DFT results

According to HSE06 hybrid DFT, a (102)-oriented VS$_{3}$ surface (space group P2$_{1}$/m, No. 11) (half a plane of S termination above S, V, S, S, half a plane of S and S, from the bulk band edges) has an electron affinity of 4.06 eV. According to HSE06 hybrid DFT, a (100)-oriented tetragonal Mg$_{2}$TiO$_{4}$ surface (half a plane of O termination above 2 Mg, from the bulk band edges) has an electron affinity of 1.45 eV. According to HSE06 hybrid DFT, the (101) surface of SrCu2(BO3)2 (space group I4/mcm) (ending in O over Cu, from the bulk band edges) has an electron affinity of 2.44 eV. At the HSE06 hybrid DFT level, a (110)-oriented K$_{3}$BAs$_{2}$ surface (space group C2/c, No. 15) (KAs termination above K, from the bulk band edges) shows an electron affinity of 1.22 eV. According to HSE06 hybrid DFT, the (11-23) surface of NdFe3(BO3)4 (space group R32) (ending in O over 2 O and B, from the bulk band edges) (remark: 4f levels left out) has an electron affinity of 3.88 eV. According to HSE06 hybrid DFT, a (110)-oriented Sr$_{2}$MgRhO$_{6}$ surface (space group I4/m, No. 87) (Sr$_{2}$O$_{2}$ termination above O, from the bulk band edges) has an electron affinity of 4.21 eV. At the r2SCAN meta-GGA level, the (100) surface of Ca2SiS4 (space group Pnma) (ending in Ca over 2 S, from the bulk band edges) shows an electron affinity of 3.14 eV. At the HSE06 hybrid DFT level, a (110)-oriented Cu$_{2}$Al$_{2}$Te$_{3}$S surface (space group C2, No. 5) (Cu termination above Te, from the bulk band edges) shows an electron affinity of 3.37 eV. At the HSE06 hybrid DFT level, a (111)-oriented ordered Mg$_{0.75}$Zn$_{0.25}$O surface (space group P4/mmm, No. 123) (half a plane of ZnO termination above MgO, from the bulk band edges) shows an electron affinity of 1.06 eV. At the HSE06 hybrid DFT level, a (001)-oriented InSb(P$_{2}$O$_{7}$)$_{2}$ surface (space group Pna2$_{1}$, No. 33) (2 O termination above O, from the bulk band edges) shows an electron affinity of 5.75 eV. At the HSE06 hybrid DFT level, a (001)-oriented Bi$_{4}$CoAl$_{7}$O$_{18}$ surface (space group P2, No. 3) (Bi (out of BiAl) termination above 2 O, Al (out of BiAl), O, O and CoAlO, from the bulk band edges) shows an electron affinity of 2.36 eV. According to r2SCAN meta-GGA, a (101)-oriented Sr$_{2}$Ca$_{2}$P$_{2}$O surface (space group I4/mmm, No. 139) (Sr termination above P, from the bulk band edges) has an electron affinity of 1.16 eV. According to HSE06 hybrid DFT, a (110)-oriented CsGaTe$_{2}$ surface (space group C2/c, No. 15) (GaTe$_{2}$ termination above CsTe, from the bulk band edges) has an electron affinity of 2.67 eV. According to r2SCAN meta-GGA, the (100) surface of Mg2Te3O8 (space group C2/c) (ending in half a plane of O over half a plane of Te, half a plane of O and O, from the bulk band edges) has an electron affinity of 2.19 eV. At the HSE06 hybrid DFT level, a (01$\bar{1}$1)-oriented Ba$_{3}$Sc$_{2}$WO$_{9}$ surface (space group P$\bar{3}$m1, No. 164) (Sc$_{2}$WO$_{6}$ termination above O, from the bulk band edges) shows an electron affinity of 2.71 eV. At the r2SCAN meta-GGA level, a (011)-oriented LaB$_{2}$O$_{4}$Cl surface (space group P$\bar{1}$, No. 2) (O termination above BO, from the bulk band edges) shows an electron affinity of 2.45 eV.